Calculated properties

Formula  Symmetry  System  Functional  Remark  Result
monoclinic gallium sesquioxide  -  (C_O–Li_Ga) defect complex, charge state +2, on the O site coordinated by 3 Ga at 1.84–1.94 Å, the O site coordinated by 4 Ga at 1.87–2.07 Å and the Ga site coordinated by 6 O at 1.94–2.08 Å  DFT-r2SCAN  such values missed their lab check, which had only other elements  Ga 2p initial-state CLS (binding-energy scale, perfect-crystal reference) of one atom at a distance of 2.7 Å from the defect centre 1.08 eV; Ga 2p initial-state CLS (binding-energy scale, perfect-crystal reference) of one atom at a distance of 2.9 Å from the defect centre 0.98 eV; Ga 2p binding energy shift from the defect-free crystal in the initial-state approximation, for one atom 3.0 Å from the defect centre (lower value of 2 site types at this distance) 0.97 eV; initial-state chemical shift of the gallium 2p binding energy, referenced to the perfect lattice, for the atom with the higher value of 2 distinct kinds lying 3.0 Å from the centre of the defect 1.05 eV; Ga 2p initial-state CLS (binding-energy scale, perfect-crystal reference) of one atom at a distance of 3.4 Å from the defect centre 0.94 eV; Ga 2p binding energy shift from the defect-free crystal in the initial-state approximation, for one atom 3.7 Å from the defect centre (lower value of 2 site types at this distance) 0.92 eV
wurtzite GaN  P63mc  As on N's site next to Cd on Ga's site, charge +1  DFT-r2SCAN  such values missed their lab check, which had only other elements  initial-state Ga 2p core-level binding-energy shift relative to the perfect crystal, averaged over 3 atoms 2.9 Å from the defect center 0.76 eV; initial-state Ga 2p core-level binding-energy shift relative to the perfect crystal, averaged over 3 atoms 3.9 Å from the defect center 0.40 eV; Ga 2p initial-state CLS (binding-energy scale, perfect-crystal reference) of one atom at a distance of 4.4 Å from the defect centre 0.56 eV
ZB gallium monoarsenide  -  (S_As–Si_Ga) defect complex, q = 0  DFT-r2SCAN  such values missed their lab check, which had only other elements; one k-point can split like atoms by about 0.3 eV  initial-state Ga 2p core-level binding-energy shift relative to the perfect crystal, averaged over 3 atoms 2.9 Å from the defect center 0.21 eV; initial-state Ga 2p core-level binding-energy shift relative to the perfect crystal, averaged over 5 atoms 4.3 Å from the defect center 0.07 eV; initial-state Ga 2p core-level binding-energy shift relative to the perfect crystal, averaged over 3 atoms 5.5 Å from the defect center -0.14 eV